DFT results

At the HSE level, cubic barium metastannate shows a calculated smallest direct gap of 2.349 eV. In the lab, it shows a smallest direct gap of 3.5 eV (cubic perovskite, approximate).
At the GGA-PBEsol level, EuBi3 (P4/mmm) (on the lattice of EuSn3) shows a magnetic moment of 0.0 μB/atom.
At the SCAN level, ordered Ta0.5Nb0.5Co2 (F-43m, No. 216) (ISPIN = 1) shows a calculated band gap of 0.0 eV.
At the GGA-PBEsol level, baddeleyite (zirconium oxide) ((010)-plane biaxial strain: -1.6%) shows a longest distance from Zr to its first shell of neighbours of 2.234 Å and a strain normal to the (010) plane of 1.203 %.